Computed values

- otherwise H-covered Si(001)-2×1 with rebonded SB steps, reaction SiH4(g) → SiH3* + H* (dissociative adsorption) at two neighbouring rebonded atoms at a step's foot (bare Ge and bare Ge), 4.73 nm² cell: r²SCAN+rVV10 r(Si-Ge), bond formed, in the product geometry 2.37 Å, r(H-Ge), bond formed, in the product geometry 1.54 Å
- hydrogen-passivated (2×1) reconstruction of the germanium (001) surface, outside the reaction site, reaction SiH4(g) → SiH3* + H* (dissociative adsorption) at the two atoms of one dimer (bare Ge and bare Ge), in-plane supercell area 2.56 nm²: r²SCAN+rVV10 r(Si-Ge), bond formed, in the product geometry 2.37 Å, r(H-Ge), bond formed, in the product geometry 1.54 Å